DFT results

## orthorhombic Al6Re (Cmcm), rearranged defect that replaces one Al with Cl
DFT (r2SCAN) results
remark: not checked against measurements
formation energy relative to that of off-center Cl on Al's site, at the 8f Al site: -0.46 eV